Calculated properties

- gaseous Ir(C2H4), name: (ethylene)iridium: binary-encounter-Bethe (BEB) theory on Hartree-Fock orbitals with an ωB97M-V threshold (remark: not checked against measurements; Hartree-Fock's electronic state may differ from DFT's) electron-impact ionization rate coefficient (Maxwellian electrons, kT = 2 eV) 7.2e-16 m³/s, electron-impact ionization rate coefficient (Maxwellian electrons, kT = 3 eV) 4.3e-15 m³/s, electron-impact ionization rate coefficient (Maxwellian electrons, kT = 5 eV) 2.2e-14 m³/s, electron-impact ionization rate coefficient (Maxwellian electrons, kT = 10 eV) 9.7e-14 m³/s
- gaseous TaH2F, name: fluorodihydridotantalum: binary-encounter-Bethe (BEB) theory on Hartree-Fock orbitals with an ωB97M-V threshold (remark: not checked against measurements; Hartree-Fock's electronic state may differ from DFT's) electron-impact ionization rate coefficient (Maxwellian electrons, kT = 2 eV) 4.3e-16 m³/s, electron-impact ionization rate coefficient (Maxwellian electrons, kT = 3 eV) 2.6e-15 m³/s, electron-impact ionization rate coefficient (Maxwellian electrons, kT = 5 eV) 1.3e-14 m³/s, electron-impact ionization rate coefficient (Maxwellian electrons, kT = 10 eV) 5.8e-14 m³/s
- gaseous FeF(CO)3, name: tricarbonylfluoroiron: binary-encounter-Bethe (BEB) theory on Hartree-Fock orbitals with an ωB97M-V threshold (remark: not checked against measurements; Hartree-Fock's electronic state may differ from DFT's; a ground state's spin is unsure) electron-impact ionization rate coefficient (Maxwellian electrons, kT = 2 eV) 2e-16 m³/s, electron-impact ionization rate coefficient (Maxwellian electrons, kT = 3 eV) 1.3e-15 m³/s, electron-impact ionization rate coefficient (Maxwellian electrons, kT = 5 eV) 8.4e-15 m³/s, electron-impact ionization rate coefficient (Maxwellian electrons, kT = 10 eV) 5.2e-14 m³/s
- gaseous Hf(vinyl)4, name: tetravinylhafnium: binary-encounter-Bethe (BEB) theory on Hartree-Fock orbitals with an ωB97M-V threshold (remark: not checked against measurements; Hartree-Fock's electronic state may differ from DFT's) electron-impact ionization rate coefficient (Maxwellian electrons, kT = 2 eV) 8.2e-16 m³/s, electron-impact ionization rate coefficient (Maxwellian electrons, kT = 3 eV) 6.2e-15 m³/s, electron-impact ionization rate coefficient (Maxwellian electrons, kT = 5 eV) 3.7e-14 m³/s, electron-impact ionization rate coefficient (Maxwellian electrons, kT = 10 eV) 1.8e-13 m³/s
- gaseous ScCp2, name: bis(cyclopentadienyl)scandium: binary-encounter-Bethe (BEB) theory on Hartree-Fock orbitals with an ωB97M-V threshold (remark: not checked against measurements; Hartree-Fock's electronic state may differ from DFT's) electron-impact ionization rate coefficient (Maxwellian electrons, kT = 2 eV) 2.2e-15 m³/s, electron-impact ionization rate coefficient (Maxwellian electrons, kT = 3 eV) 1.1e-14 m³/s, electron-impact ionization rate coefficient (Maxwellian electrons, kT = 5 eV) 4.9e-14 m³/s, electron-impact ionization rate coefficient (Maxwellian electrons, kT = 10 eV) 2e-13 m³/s
- gaseous 1,4-C6H4(NH2)2, name: 1,4-diaminobenzene: binary-encounter-Bethe (BEB) theory on Hartree-Fock orbitals with an ωB97M-V threshold (remark: not checked against measurements) electron-impact ionization rate coefficient (Maxwellian electrons, kT = 2 eV) 1.1e-15 m³/s, electron-impact ionization rate coefficient (Maxwellian electrons, kT = 3 eV) 5.7e-15 m³/s, electron-impact ionization rate coefficient (Maxwellian electrons, kT = 5 eV) 2.8e-14 m³/s, electron-impact ionization rate coefficient (Maxwellian electrons, kT = 10 eV) 1.3e-13 m³/s
- gaseous SnH2(NMe2), name: (dimethylamido)dihydridotin: binary-encounter-Bethe (BEB) theory on Hartree-Fock orbitals with an ωB97M-V threshold (remark: not checked against measurements; its ionization threshold is unsure) electron-impact ionization rate coefficient (Maxwellian electrons, kT = 2 eV) 7e-16 m³/s, electron-impact ionization rate coefficient (Maxwellian electrons, kT = 3 eV) 4.1e-15 m³/s, electron-impact ionization rate coefficient (Maxwellian electrons, kT = 5 eV) 2.1e-14 m³/s, electron-impact ionization rate coefficient (Maxwellian electrons, kT = 10 eV) 9.8e-14 m³/s
- gaseous Mo(CO)3(PH3), name: tricarbonyl(phosphine)molybdenum: binary-encounter-Bethe (BEB) theory on Hartree-Fock orbitals with an ωB97M-V threshold (remark: not checked against measurements; Hartree-Fock's electronic state may differ from DFT's) electron-impact ionization rate coefficient (Maxwellian electrons, kT = 2 eV) 1.1e-15 m³/s, electron-impact ionization rate coefficient (Maxwellian electrons, kT = 3 eV) 6e-15 m³/s, electron-impact ionization rate coefficient (Maxwellian electrons, kT = 5 eV) 2.9e-14 m³/s, electron-impact ionization rate coefficient (Maxwellian electrons, kT = 10 eV) 1.3e-13 m³/s
- gaseous GeH2(C2H4), name: (ethylene)dihydridogermanium: binary-encounter-Bethe (BEB) theory on Hartree-Fock orbitals with an ωB97M-V threshold (remark: not checked against measurements) electron-impact ionization rate coefficient (Maxwellian electrons, kT = 2 eV) 6.7e-16 m³/s, electron-impact ionization rate coefficient (Maxwellian electrons, kT = 3 eV) 4e-15 m³/s, electron-impact ionization rate coefficient (Maxwellian electrons, kT = 5 eV) 2e-14 m³/s, electron-impact ionization rate coefficient (Maxwellian electrons, kT = 10 eV) 8.5e-14 m³/s
- gaseous ZrCpMe, name: (cyclopentadienyl)(methyl)zirconium: binary-encounter-Bethe (BEB) theory on Hartree-Fock orbitals with an ωB97M-V threshold (remark: not checked against measurements; Hartree-Fock's electronic state may differ from DFT's) electron-impact ionization rate coefficient (Maxwellian electrons, kT = 2 eV) 2.3e-15 m³/s, electron-impact ionization rate coefficient (Maxwellian electrons, kT = 3 eV) 1e-14 m³/s, electron-impact ionization rate coefficient (Maxwellian electrons, kT = 5 eV) 4.3e-14 m³/s, electron-impact ionization rate coefficient (Maxwellian electrons, kT = 10 eV) 1.7e-13 m³/s
- gaseous GaH3(C2H4), name: (ethylene)trihydridogallium: binary-encounter-Bethe (BEB) theory on Hartree-Fock orbitals with an ωB97M-V threshold (remark: not checked against measurements) electron-impact ionization rate coefficient (Maxwellian electrons, kT = 2 eV) 2.7e-16 m³/s, electron-impact ionization rate coefficient (Maxwellian electrons, kT = 3 eV) 2.2e-15 m³/s, electron-impact ionization rate coefficient (Maxwellian electrons, kT = 5 eV) 1.4e-14 m³/s, electron-impact ionization rate coefficient (Maxwellian electrons, kT = 10 eV) 6.9e-14 m³/s
- gaseous Ga(NMe3), name: (trimethylamine)gallium: binary-encounter-Bethe (BEB) theory on Hartree-Fock orbitals with an ωB97M-V threshold (remark: not checked against measurements) electron-impact ionization rate coefficient (Maxwellian electrons, kT = 2 eV) 4.7e-15 m³/s, electron-impact ionization rate coefficient (Maxwellian electrons, kT = 3 eV) 1.5e-14 m³/s, electron-impact ionization rate coefficient (Maxwellian electrons, kT = 5 eV) 4.5e-14 m³/s, electron-impact ionization rate coefficient (Maxwellian electrons, kT = 10 eV) 1.4e-13 m³/s
- gaseous GeH3(iPr), name: isopropylgermane: binary-encounter-Bethe (BEB) theory on Hartree-Fock orbitals with an ωB97M-V threshold (remark: not checked against measurements) electron-impact ionization rate coefficient (Maxwellian electrons, kT = 2 eV) 2.4e-16 m³/s, electron-impact ionization rate coefficient (Maxwellian electrons, kT = 3 eV) 2.2e-15 m³/s, electron-impact ionization rate coefficient (Maxwellian electrons, kT = 5 eV) 1.6e-14 m³/s, electron-impact ionization rate coefficient (Maxwellian electrons, kT = 10 eV) 8.7e-14 m³/s
- gaseous CoBr, name: cobalt monobromide: binary-encounter-Bethe (BEB) theory on Hartree-Fock orbitals with an ωB97M-V threshold (remark: not checked against measurements; its ionization threshold is unsure; Hartree-Fock's electronic state may differ from DFT's) electron-impact ionization rate coefficient (Maxwellian electrons, kT = 2 eV) 4.1e-16 m³/s, electron-impact ionization rate coefficient (Maxwellian electrons, kT = 3 eV) 2.8e-15 m³/s, electron-impact ionization rate coefficient (Maxwellian electrons, kT = 5 eV) 1.5e-14 m³/s, electron-impact ionization rate coefficient (Maxwellian electrons, kT = 10 eV) 6.5e-14 m³/s
- gaseous W(CO)3(NH3), name: amminetricarbonyltungsten: binary-encounter-Bethe (BEB) theory on Hartree-Fock orbitals with an ωB97M-V threshold (remark: not checked against measurements; Hartree-Fock's electronic state may differ from DFT's) electron-impact ionization rate coefficient (Maxwellian electrons, kT = 2 eV) 1.8e-15 m³/s, electron-impact ionization rate coefficient (Maxwellian electrons, kT = 3 eV) 8.6e-15 m³/s, electron-impact ionization rate coefficient (Maxwellian electrons, kT = 5 eV) 3.6e-14 m³/s, electron-impact ionization rate coefficient (Maxwellian electrons, kT = 10 eV) 1.4e-13 m³/s
- gaseous FeOBr2, name: dibromooxoiron: binary-encounter-Bethe (BEB) theory on Hartree-Fock orbitals with an ωB97M-V threshold (remark: not checked against measurements; its ionization threshold is unsure; Hartree-Fock's electronic state may differ from DFT's) electron-impact ionization rate coefficient (Maxwellian electrons, kT = 2 eV) 2.4e-16 m³/s, electron-impact ionization rate coefficient (Maxwellian electrons, kT = 3 eV) 2.2e-15 m³/s, electron-impact ionization rate coefficient (Maxwellian electrons, kT = 5 eV) 1.5e-14 m³/s, electron-impact ionization rate coefficient (Maxwellian electrons, kT = 10 eV) 8e-14 m³/s
- gaseous PtO3, name: platinum trioxide: binary-encounter-Bethe (BEB) theory on Hartree-Fock orbitals with an ωB97M-V threshold (remark: not checked against measurements; its ionization threshold is unsure; Hartree-Fock's electronic state may differ from DFT's) electron-impact ionization rate coefficient (Maxwellian electrons, kT = 2 eV) 5.5e-17 m³/s, electron-impact ionization rate coefficient (Maxwellian electrons, kT = 3 eV) 6.4e-16 m³/s, electron-impact ionization rate coefficient (Maxwellian electrons, kT = 5 eV) 5.7e-15 m³/s, electron-impact ionization rate coefficient (Maxwellian electrons, kT = 10 eV) 3.9e-14 m³/s
- gaseous RuF6, name: ruthenium hexafluoride: binary-encounter-Bethe (BEB) theory on Hartree-Fock orbitals with an ωB97M-V threshold (remark: not checked against measurements; its ionization threshold is unsure; Hartree-Fock's electronic state may differ from DFT's) electron-impact ionization rate coefficient (Maxwellian electrons, kT = 2 eV) 8.8e-18 m³/s, electron-impact ionization rate coefficient (Maxwellian electrons, kT = 3 eV) 1.8e-16 m³/s, electron-impact ionization rate coefficient (Maxwellian electrons, kT = 5 eV) 2.6e-15 m³/s, electron-impact ionization rate coefficient (Maxwellian electrons, kT = 10 eV) 2.7e-14 m³/s
- gaseous MgH(iPr), name: hydrido(isopropyl)magnesium: binary-encounter-Bethe (BEB) theory on Hartree-Fock orbitals with an ωB97M-V threshold (remark: not checked against measurements) electron-impact ionization rate coefficient (Maxwellian electrons, kT = 2 eV) 6e-16 m³/s, electron-impact ionization rate coefficient (Maxwellian electrons, kT = 3 eV) 3.9e-15 m³/s, electron-impact ionization rate coefficient (Maxwellian electrons, kT = 5 eV) 2.1e-14 m³/s, electron-impact ionization rate coefficient (Maxwellian electrons, kT = 10 eV) 9.7e-14 m³/s
- gaseous CI2, name: diiodomethylene: binary-encounter-Bethe (BEB) theory on Hartree-Fock orbitals with an ωB97M-V threshold (remark: not checked against measurements) electron-impact ionization rate coefficient (Maxwellian electrons, kT = 2 eV) 6.7e-16 m³/s, electron-impact ionization rate coefficient (Maxwellian electrons, kT = 3 eV) 4.6e-15 m³/s, electron-impact ionization rate coefficient (Maxwellian electrons, kT = 5 eV) 2.5e-14 m³/s, electron-impact ionization rate coefficient (Maxwellian electrons, kT = 10 eV) 1.1e-13 m³/s
- gaseous GaH(NH2)2, name: diamidohydridogallium: binary-encounter-Bethe (BEB) theory on Hartree-Fock orbitals with an ωB97M-V threshold (remark: not checked against measurements) electron-impact ionization rate coefficient (Maxwellian electrons, kT = 2 eV) 2.6e-16 m³/s, electron-impact ionization rate coefficient (Maxwellian electrons, kT = 3 eV) 1.9e-15 m³/s, electron-impact ionization rate coefficient (Maxwellian electrons, kT = 5 eV) 1.2e-14 m³/s, electron-impact ionization rate coefficient (Maxwellian electrons, kT = 10 eV) 5.9e-14 m³/s
- gaseous GeMe(OMe), name: methoxo(methyl)germanium: binary-encounter-Bethe (BEB) theory on Hartree-Fock orbitals with an ωB97M-V threshold (remark: not checked against measurements) electron-impact ionization rate coefficient (Maxwellian electrons, kT = 2 eV) 4.3e-16 m³/s, electron-impact ionization rate coefficient (Maxwellian electrons, kT = 3 eV) 2.8e-15 m³/s, electron-impact ionization rate coefficient (Maxwellian electrons, kT = 5 eV) 1.6e-14 m³/s, electron-impact ionization rate coefficient (Maxwellian electrons, kT = 10 eV) 7.8e-14 m³/s
- gaseous GaF2, name: gallium difluoride: binary-encounter-Bethe (BEB) theory on Hartree-Fock orbitals with an ωB97M-V threshold (remark: not checked against measurements) electron-impact ionization rate coefficient (Maxwellian electrons, kT = 2 eV) 4.4e-17 m³/s, electron-impact ionization rate coefficient (Maxwellian electrons, kT = 3 eV) 4.1e-16 m³/s, electron-impact ionization rate coefficient (Maxwellian electrons, kT = 5 eV) 3.2e-15 m³/s, electron-impact ionization rate coefficient (Maxwellian electrons, kT = 10 eV) 2.1e-14 m³/s
- gaseous GaH3, name: gallium trihydride: binary-encounter-Bethe (BEB) theory on Hartree-Fock orbitals with an ωB97M-V threshold (remark: not checked against measurements) electron-impact ionization rate coefficient (Maxwellian electrons, kT = 2 eV) 1.2e-16 m³/s, electron-impact ionization rate coefficient (Maxwellian electrons, kT = 3 eV) 1.1e-15 m³/s, electron-impact ionization rate coefficient (Maxwellian electrons, kT = 5 eV) 7.2e-15 m³/s, electron-impact ionization rate coefficient (Maxwellian electrons, kT = 10 eV) 3.5e-14 m³/s